Simulation summary

With HISS, we obtain for a neutral B interstitial in Ti3VC2N2 (Cm) (32-atom cell) a density of states within about 0.4 eV of the Fermi level of 0.253 states/eV per atom.
Calculations on vanadium substituting for Nb in C1 Nb1 Ta1 (P3m1) (x_V = 16.7%) with DFT (PBEsol) yield a density of states within about 0.4 eV of the Fermi level of 0.410 states/eV per atom.
Calculations on Al2 Co1 Cu2 (I4mm) with r2SCAN+rVV10 yield a density of states within about 0.4 eV of the Fermi level of 0.439 states/eV per atom, a spin polarisation near the Fermi level of -24.09 % and a largest spin moment on one atom of 0.941 μB.
Calculations on Ni5 Pt7 (P2/m) with DFT (PBEsol) (remark: doubtful: it relaxed to a cell whose proportions differ from the given one's by over 8%) yield a density of states within about 0.4 eV of the Fermi level of 1.502 states/eV per atom, a spin polarisation near the Fermi level of -33.39 % and a largest spin moment on one atom of 0.703 μB.
With DFT (PBEsol), we obtain for vanadium substituting for Ru in marcasite-type RuN$_{2}$ (on 1 of 8 sublattice sites) a density of states within about 0.4 eV of the Fermi level of 0.530 states/eV per atom, a spin polarisation near the Fermi level of 10.68 %, a net spin moment of the cell of 0.541 μB and a largest spin moment on one atom of 0.570 μB.
With r2SCAN meta-GGA, we obtain for Ba4 In2 Zn1 (I4/mmm) a density of states within about 0.4 eV of the Fermi level of 0.885 states/eV per atom.
Calculations on Mg substituting for Mo in A15 Mo3Sn (Pm-3n) (1 in 24) with HSE06 hybrid DFT yield a density of states within about 0.4 eV of the Fermi level of 0.429 states/eV per atom.
Calculations on a neutral Al vacancy (site 4 of 4) in Ca3LaAl8 (R3m) (48-atom cell) with vdW-DF-cx yield a density of states within about 0.4 eV of the Fermi level of 0.533 states/eV per atom.
Calculations on Y3Pt2AuZn3 (P31m) with r2SCAN meta-GGA yield a density of states within about 0.4 eV of the Fermi level of 0.622 states/eV per atom.
Calculations on Ca substituting for Ta (7-fold site) in Ta3B4 (Immm) (1 in 15) with r2SCAN meta-GGA yield a density of states within about 0.4 eV of the Fermi level of 0.215 states/eV per atom.
Calculations on As1 Pd1 Zr1 (P31m) with r2SCAN+D3(BJ)-ATM yield a density of states within about 0.4 eV of the Fermi level of 0.573 states/eV per atom.
Calculations on the point defect Sn$_{\mathrm{Al}}$ (site 1 of 5) in ordered W$_{0.5}$Mo$_{0.5}$Al$_{5}$ (P312) (on 1 of 30 sublattice sites) with r2SCAN meta-GGA yield a density of states within about 0.4 eV of the Fermi level of 0.195 states/eV per atom.
Calculations on Cu1 Ni2 Sn1 (Pmmm) with HSE06 hybrid DFT yield a density of states within about 0.4 eV of the Fermi level of 0.397 states/eV per atom.
Calculations on Al4 Ru5 Ta1 (P4/mmm) with HSE06 hybrid DFT yield a density of states within about 0.4 eV of the Fermi level of 0.394 states/eV per atom.
With r2SCAN+SOC, we obtain for Au3 Ba4 Zn1 (Pmm2) a density of states within about 0.4 eV of the Fermi level of 0.734 states/eV per atom.
Calculations on the point defect Pb$_{\mathrm{In}}$ in Au4 In1 Zn3 (Pmma) (on 1 of 4 sublattice sites) with r2SCAN meta-GGA yield a density of states within about 0.4 eV of the Fermi level of 0.250 states/eV per atom.
Calculations on the point defect Bi$_{\mathrm{Cu}}$ in fcc Cu (on 1 of 27 sublattice sites) with DFT (PBEsol) (remark: doubtful) yield a density of states within about 0.4 eV of the Fermi level of 0.326 states/eV per atom.
With DFT-LDA, we obtain for Mo1 Pd1 Se6 Zr1 (Cm) a density of states within about 0.4 eV of the Fermi level of 0.311 states/eV per atom.
With HSEsol, we obtain for the point defect Ru$_{\mathrm{W}}^{0}$ in Nb1 Ru1 Ti1 W1 (Pmmm) (periodic cell with 32 atoms) a density of states within about 0.4 eV of the Fermi level of 0.449 states/eV per atom.
Calculations on the point defect Sn$_{\mathrm{i}}^{0}$ in Ni7 Sn8 (P2/m) (periodic cell with 30 atoms) with r2SCAN+rVV10 yield a density of states within about 0.4 eV of the Fermi level of 0.347 states/eV per atom.
With DFT (PBEsol), we obtain for Al6 Sr5 (P$\bar{6}$m2) a density of states within about 0.4 eV of the Fermi level of 0.602 states/eV per atom.
With rVV10, we obtain for the point defect Cd$_{\mathrm{In}}$ in Cl1 Hg1 In1 (I4/mmm) (on 1 of 10 sublattice sites) a density of states within about 0.4 eV of the Fermi level of 0.122 states/eV per atom.
Calculations on the point defect Hf$_{\mathrm{Ta}}$ in Mo2 Ta1 Ti1 (P4/mmm) (on 1 of 8 sublattice sites) with HSE06 hybrid DFT yield a density of states within about 0.4 eV of the Fermi level of 1.070 states/eV per atom.
Calculations on Rh2 Sc1 Zr1 (P4/mmm) with rev-vdW-DF2 yield a density of states within about 0.4 eV of the Fermi level of 0.760 states/eV per atom.
Calculations on Co1 Rh1 W2 (I4/mmm) with SOGGA yield a density of states within about 0.4 eV of the Fermi level of 0.618 states/eV per atom.
Calculations on Ga4 Mn1 Ni3 Y2 (P$\bar{4}$m2) with DFT-LDA yield a density of states within about 0.4 eV of the Fermi level of 0.711 states/eV per atom, a spin polarisation near the Fermi level of -6.92 % and a largest spin moment on one atom of 3.388 μB.
With rev-vdW-DF2, we obtain for the point defect Vac$_{\mathrm{La}}^{0}$ in Al4 Ge2 La1 Ni1 (R$\bar{3}$m) (periodic cell with 32 atoms) a density of states within about 0.4 eV of the Fermi level of 0.347 states/eV per atom.
Calculations on S3 Se1 Zr5 (Cm) with SOGGA11 yield a density of states within about 0.4 eV of the Fermi level of 0.656 states/eV per atom.
With HSE06 hybrid DFT, we obtain for Hf3 N8 Ta1 Zr3 (R$\bar{3}$m) a density of states within about 0.4 eV of the Fermi level of 0.232 states/eV per atom.
Calculations on Ge1 Ni1 Pd1 (P$\bar{6}$2m) with DFT (PBEsol) yield a density of states within about 0.4 eV of the Fermi level of 0.468 states/eV per atom and an energy of mixing from Pd2Ge and Ni2Ge in the P-62m structure of 95.80 meV/atom.
Calculations on the point defect O$_{\mathrm{N}}$ (site 1 of 2) in N6 Ti1 Y5 (C2/m) (on 1 of 18 sublattice sites) with HSE06 hybrid DFT yield a density of states within about 0.4 eV of the Fermi level of 0.160 states/eV per atom.
Calculations on the point defect Ca$_{\mathrm{Mo}}$ in As2 Mo1 (C2/m) (x_Ca = 16.7%) with DFT-LDA yield a density of states within about 0.4 eV of the Fermi level of 0.376 states/eV per atom.